Computed values

r²SCAN run on Ca3AsN (space group Pnma) finished: ΔH_f = -1.3 eV per atom
r²SCAN run on KAuCd3 (space group Cmcm) finished: bulk elastic modulus = 35 GPa
r²SCAN run on intermetallic CaAcIn (space group P63/mmc, #194) finished: ρ_calc = 6.03 g/cm^3, E_compound − E_competing phases = -48 meV/atom, atomization energy per atom = 3.17 eV per atom, DOS at E_F = 0.16 per eV per atom
r²SCAN run on intermetallic HoRh2 (space group Fd-3m, #227), (2 1 1) slab finished: surface energy = 2.0 J/m²
r²SCAN run on Y2AuS (yttrium gold sulfide) (space group Cmcm, #63) finished: volume = 23 Å³/atom
r²SCAN run on V2C (space group P-3m1) finished: Wulff shape elongation = 1, flatness of the equilibrium crystal shape = 1.044, Wulff area fraction of the main facet family = 63 %, ⟨γ⟩_Wulff = 2.82 J/m², 5 nm particle formation energy = -0.307 eV per atom, sphericity of the Wulff shape = 0.90
HSE06+D3 run on Mg(AsF6)2 (magnesium hexafluoroarsenate) (space group P-4m2, #115) finished: calculated E_gap = 7.8 eV
r²SCAN run on intermetallic Nb5Bi (space group C2/m, #12) finished: modulus of elasticity in shear = 60 GPa, Young's modulus = 161 GPa
r²SCAN run on Cs12FeIr3F28 (cesium iron iridium fluoride) (space group Immm, #71) finished: modulus of elasticity in shear = 9 GPa, Young's modulus = 23 GPa
G0W0 from r2SCAN (with r2SCAN's spin-orbit coupling added) run on Rb4Au6Se3S2 (space group P-62c, #190) finished: smallest direct bandgap in single-shot GW (G₀W₀) with spin–orbit effects = 2.75 eV, calculated direct QP gap minus fundamental QP gap (G_0W_0, SOC included) = 0.00 eV
HSE run on Mg4ZrN4 (magnesium zirconium nitride) (space group P-1, #2) finished: net magnetization = 0.0 μB/atom
r²SCAN run on ZnIn2SiN4 (space group I-42m, #121) finished: ΔH_f = -0.5 eV per atom
r²SCAN run on Sc2MoO6 (scandium molybdenum oxide) (space group P321, #150) finished: net magnetization = 0.0 μB/atom
r²SCAN run on intermetallic UNiGa5 (space group P4/mmm, #123), (1 1 3) slab finished: work function = 3.9 eV
r2SCAN+U run on pyroxene-type iron metagermanate finished: ρ_calc = 5.11 g/cm^3, E_compound − E_competing phases = 8 meV/atom
HSE run on HgWO4 (mercury tungstate) (space group C2/c, #15) finished: net magnetization = 0.0 μB/atom
r2SCAN+rVV10 run on Cu2In2Te3S (space group C2, #5) finished: ΔH_f = -0.4 eV per atom
r²SCAN run on Ti2PSe (space group P-6m2, #187) finished: calculated E_gap = 0.0 eV
r²SCAN run on La3BiO6 (lanthanum bismuth oxide) (space group P21/m, #11) finished: ρ_calc = 7.39 g/cm^3, atomization energy per atom = 6.18 eV per atom
r²SCAN run on intermetallic Gd3Pd2In3 (space group P-62m, #189), (10-10) slab finished: surface energy = 1.2 J/m²
r²SCAN run on ScMn2Al5 (space group I4/mmm) finished: modulus of elasticity in shear = 83 GPa, Young's modulus = 188 GPa
r2SCAN+rVV10 run on PrIr3B2 (praseodymium iridium boride) (space group P6/mmm, #191) finished: relative area of the {0001} form in the equilibrium morphology = 0.1 %
r2SCAN+rVV10 run on LiSc3Se4 (lithium scandium selenide) (space group I4/mmm, #139) finished: ΔH_f = -1.9 eV per atom
r2SCAN, against HSE06's band edges run on Cu3In2GaSe6 (copper indium gallium selenide) (space group C2, #5), point defect Mo_Cu finished: depth ΔE of the deepest defect level from the closer of E_c and E_v = 0.34 eV
r²SCAN run on Sr3TeO4I2 (space group Amm2) finished: modulus of elasticity in shear = 21 GPa, Young's modulus = 52 GPa
r²SCAN run on YCuAs2 (yttrium copper arsenide) (space group P4/nmm, #129) finished: ΔH_f = -0.9 eV per atom
r²SCAN run on intermetallic CoPt4 (space group I4/mmm, #139), (1 0 5) slab finished: surface energy = 1.7 J/m²
r²SCAN run on intermetallic Pr3MgIn2 (space group P-3m1, #164) finished: ρ_calc = 6.28 g/cm^3, E_compound − E_competing phases = 19 meV/atom, DOS at E_F = 0.64 per eV per atom
r²SCAN run on Sn4SbTe3 (space group I4/mmm, #139), (0 0 1) slab finished: ΔE_ads(OH) at the r²SCAN level = 0.28 eV, ΔE_ads(OOH) at the r²SCAN level = 3.80 eV, r2SCAN adsorption energy difference (OH minus OOH) = -3.517 eV
r²SCAN run on intermetallic Co4Rh (space group P21/m, #11), (1 0 -3) slab finished: surface energy = 2.2 J/m²
r²SCAN run on CeCu2Si (space group Cmcm) finished: volume = 18 Å³/atom
r2SCAN+rVV10 run on BiInS2 (bismuth indium sulfide) (space group R-3m, #166), (0001) slab finished: surface energy = 0.3 J/m²